1. triclinic calcium silver tungsten oxide Ca2AgWO6 in P1, #1: r2SCAN electron mass (at 17° from b) 1.7 m_e, electron mass (at 19° from a) 5.0 m_e, electron mass (at 7° from the normal to the ab plane) 40 m_e
2. rhombohedral KClF6 in R-3, #148: r2SCAN electron mass (in the ab plane) 8.4 m_e, electron mass (along c) 4.1 m_e
3. triclinic BaAg2CuV2O8 in P-1, #2: r2SCAN electron mass (along a) 23 m_e
4. monoclinic thallium nickel oxide TlNi3O6 in C2/m, #12: r²SCAN+U electron mass (at 6° from a) 0.87 m_e, electron mass (along b) 2.7 m_e, electron mass (at 6° from the normal to the ab plane) 3.2 m_e
5. monoclinic Li2NiMn(PO4)2 in P21/m, #11: r²SCAN+U electron mass (along b) 3.0 m_e
6. rhombohedral LaCdPO in R-3m, #166: r2SCAN electron mass (in the ab plane) 0.94 m_e, electron mass (along c) 0.45 m_e
7. monoclinic sodium thallium osmium oxide Na3Tl3OsO8 in C2/m, #12: r2SCAN electron mass (along b) 0.65 m_e, electron mass (at 6° from c) 0.69 m_e, electron mass (at 6° from the normal to the bc plane) 1.7 m_e
8. Rb2Li3Br5 in C2/m: r²SCAN+rVV10 electron mass (along a) 0.35 m_e, electron mass (along b) 0.37 m_e, electron mass (normal to the ab plane) 0.39 m_e
9. monoclinic FeAsO2Cl in P21/m, #11: r²SCAN+U electron mass (at 7° from the normal to the bc plane) 7.0 m_e, electron mass (at 7° from c) 21 m_e, electron mass (along b) 23 m_e
10. orthorhombic In6Br5Cl in Immm, #71: r²SCAN+rVV10 electron mass (along b) 0.18 m_e, electron mass (along c) 0.18 m_e, electron mass (along a) 0.19 m_e
11. tetragonal cesium lead cadmium oxide Cs2PbCdO4 in I-4, #82: r2SCAN electron mass (in the ab plane) 0.44 m_e, electron mass (along c) 0.42 m_e
12. YTiO3 in Cc: r²SCAN+U electron mass (along b) 1.8 m_e, electron mass (along a) 1.9 m_e
13. triclinic C14H14O5 in P-1, #2: r²SCAN+rVV10 electron mass (at 3° from [110]) 1.6 m_e, electron mass (at 15° from [1−10]) 12 m_e
14. trigonal rubidium lithium uranium chloride RbLiUCl6 in P-31c, #163: r²SCAN+U electron mass (in the ab plane) 29 m_e
15. tetragonal sodium beryllium vanadium oxide NaBeVO4 in I-4, #82: r2SCAN electron mass (in the ab plane) 4.1 m_e, electron mass (along c) 10 m_e
16. rhombohedral lanthanum cerium oxide La3CeO6 in R-3, #148: r²SCAN+U electron mass (in the ab plane) 0.67 m_e, electron mass (along c) 0.56 m_e